* Ga-Zn-O in the amorphous phase (Ga:Zn at. ratio 1:1), Zn atom (bonded to 4 O; 2.36 Å from the defect) at interstitial H (charge -1; as a hydroxyl; nearest metals Zn at 2.4 Å, Zn at 2.4 Å, Zn at 2.6 Å, Zn at 2.7 Å and Zn at 3.2 Å): LAK on r²SCAN geometries (remark: such values missed their lab check; a learned potential made the glass; metals trap two of the electrons; includes a lasting rearrangement of the glass) ⁶⁷Zn NMR quadrupolar coupling parameter C_Q 40.0 MHz
* monoclinic HfO2 in No. 14, Ba–Nb defect pair (Ba_Hf–Nb_Hf), charge 0, spin 1/2, about C1 symmetry, nucleus: Nb with 7 O at 1.82 to 2.28 Å, part of the defect, 4.68 Å from the atom with the most spin: HSE06 (remark: not checked against measurements; this charge is never the stable one) ⁹³Nb quadrupole coupling constant e²Qq/h 93.8 MHz, ηQ 0.71
* BN in F-43m, C on B's site next to S on N's site, charge +1, spin 1/2, about C3v symmetry, nucleus: N with 1 C at 1.46 Å and 3 B at 1.56 to 1.61 Å, 1.46 Å from the atom with the most spin, mean of 3 alike: DD-PBE0 on HSE06 geometries a_iso(¹⁴N) 5.70 MHz, nitrogen-14 anisotropic hyperfine parameter (A∥ − a)/2 0.64 MHz, ¹⁴N nuclear quadrupole coupling constant 2.61 MHz, spin density integrated over the atom's Voronoi cell 0.004 electrons
* intermediate of the gas-phase ligand exchange Rh(MeCp)(chd) + Al(CH3)3 → Rh(CH3)(chd) + Al(MeCp)(CH3)2, singlet, with both the old and the new bonds; chd: 1,3-cyclohexadiene: ωB97M-V//ωB97X-D3(BJ) (remark: not checked against measurements) H − H(separated reactants) at 298 K 29.4 kJ mol⁻¹
* GaN(10-10) (clean surface), F atom (bonded to Mo, and to Ga of the surface; F-Mo 2.11 Å, F-surface Ga 2.04 Å; one of 2 alike) of intact adsorbed MoF6, coverage 1.01 per nm²: HSE06 ΔSCF on r²SCAN+rVV10 geometries (remark: its lab check passed, but had no case like this) binding energy Eb of the fluorine 1s level with respect to the vacuum level of the surface without adsorbates (calibrated to one measured line) 689.55 eV
* Al(EtCp)Cl adsorbed on Al/Ru-terminated RuAl(110): rev-vdW-DF2 (remark: an adsorbate's ring lies on the surface, and has nearly left its metal; some starts fell apart, so it may be short-lived) aluminum–chlorine bond length in the adsorbate 2.15 Å
* B3 AlAs, Ta-for-Al substitution (Ta_Al), charge +2: PBEsol (remark: from a small supercell, whose images affect the defect strongly) isotropic on-site force constant of Ta 17.1 eV/Å²
* breaking of the Ge-Se bond in a cluster model of GeSe, GeH2(OH)-SeGeH3, on reaction with HBr in the aqueous phase, 3 further explicit waters, etchant at 1 mol/L, its parts already together, direct path with no adduct: ωB97M-V/SMD//B3LYP-D4 (remark: this method missed its lab check; the vibrations don't confirm a saddle) relative free energy of the TS (Ge-Br formation and Ge-Se cleavage, separated reactants = 0, 25 °C) 67.2 kJ mol⁻¹
* amorphous 1:4:1 indium-gallium-zinc oxide, Ga atom (bonded to 5 O; 3.65 Å from the defect) at an O vacancy with one H 2.0 Å away (charge -1; as H on metal; the missing O was bonded to 1 In and 2 Ga; the metals nearest to the vacant site are Ga at 1.5 Å, In at 1.6 Å, Ga at 2.3 Å, Ga at 3.3 Å and Zn at 3.6 Å): HSE06 on r²SCAN geometries (remark: such values missed their lab check; a learned potential made the glass; metals trap two of the electrons, and in HSE06 such forms are almost never as stable as charge +1) ⁷¹Ga quadrupole coupling C_Q (eQV_zz/h) 24.4 MHz
* surface reaction SiH3CH3_ad → SiH2CH3_ad + H_ad on Si-terminated MoSi2(112) (tetragonal phase) in the presence of 16.9 coadsorbed F per nm², 1.24 nm² cell: rev-vdW-DF2 (remark: this method missed its lab check on clean surfaces' barriers; the surface itself rearranges; the layer has a lower arrangement that the search missed; the layer rearranges into a higher form than its reference, and a lower one may exist; may include a further rebuilding of the surface; only an estimate, as no saddle converged) activation barrier relative to the adsorbed reactant 1.50 eV
* (0001)-oriented wurtzite AlN between shorted (111)-oriented platinum electrodes, 8 cation planes thick, fcc Pt strained to fit the film, abrupt single-domain model, with 1/3 H added for each outermost cation at its top interface, polarized away from the top interface: PBEsol on r²SCAN+rVV10 geometries (remark: not checked against measurements; an electrode reconstructed; an electrode reconstructed in the reference capacitor; includes any change in the interface's reconstruction) energy of hydrogenating the interface from its stoichiometric state, referenced to H2 at 0 K, uncorrected -0.73 eV per H added
* the aqueous cleavage of the Si-O bond of Si(OH)F2-OSiH3 (a cluster model of SiO2) by HF, 1 further explicit water, etchant at 1 mol/L, associative path: ωB97M-V/C-PCM//B3LYP-D4 (remark: this method missed its lab check) Gibbs free energy barrier at 25 °C (largest rise from the reactants or any preceding minimum) 61.3 kJ mol⁻¹, log₁₀(k_TST/s⁻¹) per bond (25 °C, [etchant] = 1 M) 2.1
* In-Zn-O in the amorphous phase (In:Zn at. ratio 5:1), O atom (neighbours In at 2.15 Å (which has 5 O), In at 2.17 Å (6 O), In at 2.18 Å (5 O), Zn at 2.24 Å (5 O)), defect-free, quenched sample 1, 1 eV broadening, energy scale calibrated to ZnO's measured peak: LAK with a full core hole on r²SCAN geometries (remark: not checked against measurements; a learned potential made the glass) O K-edge XAS peak cross-section (1st of 3 peaks) 0.94 Mb, O K-edge XAS intensity at the top of peak 2 of 3 (as a cross section) 0.80 Mb, O K-edge XAS peak height (absolute cross section, 3rd of 3 peaks) 0.57 Mb
* Mg at the (11-24)[1-100] symmetric tilt grain boundary of hcp Ru, one solute atom per 0.65 nm²: PBEsol (remark: only its sign in r2SCAN was checked against measurements) change in Griffith work of interfacial separation per solute atom (Rice-Wang, negative if embrittling), solute at the energetically preferred site on either fracture surface -1.73 eV
* Al in No. 225, Mo_Al-H_i pair, 108-site supercell, 4.35 Å apart, sharing 1 host neighbour, H beside 4 Al: RPBE on rescaled r²SCAN geometries (remark: not checked against measurements; may not be converged with the k-mesh) E_bind (> 0 attractive, < 0 repulsive) -0.020 eV
* amorphous 3:2:1 indium-gallium-zinc oxide, O atom (bonded to 1 In and 2 Ga; 3.47 Å from the defect) at an O vacancy holding two H (charge +2; as one H on metal and a hydroxyl; the missing O was bonded to 1 In, 1 Ga and 1 Zn; nearest metals Zn at 1.9 Å, Ga at 1.9 Å, In at 2.3 Å, Ga at 3.3 Å and In at 3.7 Å): LAK on r²SCAN geometries (remark: such values missed their lab check; a learned potential made the glass) ¹⁷O QCC (C_Q) 5.09 MHz
* lead zirconium titanium oxide Pb2ZrTiO6 in No. 160, Ca-for-Pb substitution (Ca_Pb), on the 3a site with 9 O neighbours at a mean 2.77 Å: HSE06 (remark: this charge state isn't settled) nearest-neighbour Ca–O distance, charge state +4 2.40 Å, Ca dopant offset from the lattice site at q = +4 0.23 Å, nearest-neighbour Ca–O distance, charge state +3 2.34 Å, Ca dopant offset from the lattice site at q = +3 0.42 Å, nearest-neighbour Ca–O distance, charge state +2 2.35 Å, Ca dopant offset from the lattice site at q = +2 0.29 Å
* gaseous SiBr3SiCl3: ωB97X-D3(BJ) μ 0.18 D
* Pt(CH3)2(CO)2 + HBr → PtH(CH3)2Br(CO)2 (gas phase, oxidative addition): transition-state theory with Eckart tunneling on ωB97M-V//ωB97X-D3(BJ) (remark: this method missed its lab check on rates; may be far slower at low pressure) log₁₀ reaction probability per collision (100 °C, high-pressure limit) -19.1, log₁₀ reaction probability per collision (200 °C, high-pressure limit) -15.9, log₁₀ reaction probability per collision (300 °C, high-pressure limit) -13.8, log₁₀ reaction probability per collision (400 °C, high-pressure limit) -12.3
* otherwise clean InAs(111)B-2×2, reaction CH3* → CH3(g) (desorption of a radical) at a surface As adatom, a neighbouring As bears nothing, 1.92 nm² cell: r²SCAN+rVV10 length of the As-C bond before it breaks 1.99 Å
* the reaction MoF5* → MoF4* + F* on Si-terminated Mo3Si(110) precovered with 17.7 Si per nm², 1.35 nm² cell: r²SCAN+rVV10//rev-vdW-DF2 (remark: the same calculation in rev-vdW-DF2 missed its lab check on clean surfaces' barriers; the barrier may be too high, as the path starts above the reactants' lowest state; the surface itself rearranges; the search may have missed a lower arrangement of the layer; the barrier may be too low, as DFT didn't follow the whole path) transition-state energy relative to the gas-phase reactant -1.96 eV, transition-state destabilisation relative to the clean surface, both energies referenced to the gas (positive = less stable) 0.93 eV
* reaction AlH3(N(CH3)3)* → AlH2(N(CH3)3)* + H* on Al/Ir-terminated IrAl(110) precovered with 9.8 F per nm², 1.02 nm² cell: rev-vdW-DF2 (remark: the layer has a lower arrangement that the search missed; the surface itself rearranges; counts from the reactant's rearranged layer; the top may be too high, as its layer is in a higher form than the reactant's; the search may have missed a lower arrangement of the layer; may include a further rebuilding of the surface) transition-state Al–H bond length for the bond being broken 2.38 Å, absolute value of the transition-state imaginary frequency, frozen slab 536 1/cm, net QTAIM charge on the adsorbate in the transition state 1.28 e, ZPE correction to Ea,fwd -0.04 eV
* thermal ALD of Mo on Mo(111) using Cp2MoH2 followed by O3, doses: 10 Pa for 2 s then 100 Pa for 10 s, with 5 s purges: a mean-field microkinetic model on RPBE//rev-vdW-DF2 (worse than guessing on published processes) (remark: this model missed its lab check; the growth of metal is probably false, as such processes give oxides; the precursor already loosens a ligand as it lands; the model has no sink for the precursor's carbon, so any that stays limits growth; saturation is unsure, as dense layers rebuild the surface; etching; that may be false, as this functional puts deposition too far uphill; etching may be this functional's error) net Mo atom uptake per ALD cycle at 400 °C -0.78 atoms/nm²
* C_O + H near the interface of amorphous HfO2 on amorphous InGa3Zn2O8, 6.8 Å into the amorphous InGa3Zn2O8 from interface 2: r2SCAN (remark: one site in one model; includes a wider rearrangement of the stack; an unsure charge correction; not checked against measurements) detachment energy of hydrogen as a free atom, with the charge state staying at +3 3.96 eV